Crystal; Space group; Case; Functional; Remark; Result
ZrSnO4; Cmmm, #65; pressure: 4 GPa; HISS; without LO-TO splitting; highest-frequency Γ mode without LO–TO splitting 827 cm-1
TaRuCo; P63/mmc, #194; pressure: 3 GPa; HSE06; -; electronic density of states near the Fermi level (within about 0.2 eV) 0.366 states/eV per atom
SnFe2I6; C2/m, #12; -; HSE06; -; highest spin magnetic moment among all atomic sites 3.674 μB
WP2; C2/m, #12; uniaxial strain ∥ [100]: -1.5%; r2SCAN; -; "electronic density of states near the Fermi level (within about 0.2 eV) 0.263 states/eV per atom; strain-induced change in total energy 4.184 meV per atom; σ (uniaxial, tension positive) -6.167 GPa"
Ba3Sc4O9; R-3, #148; -; GW (G0W0 from r²SCAN); -; calculated bandgap 5.06 eV
BiAsSe3; R3m; at 2 GPa; sX-LDA; -; calculated bandgap 0.39 eV
Y2Sc2GaN5; Immm, #71; -; optB86b-vdW; doubtful: it includes the strain energy of another functional's geometry; ΔE_f -1.56 eV/atom
zinc-blende InN; -; uniaxial strain ∥ [111]: +2.4%; PET-MAD-S 1.6+D3(BJ) (machine-learned potential); -; "strain-induced change in total energy 5.656 meV per atom; σ (uniaxial, tension positive) 5.033 GPa"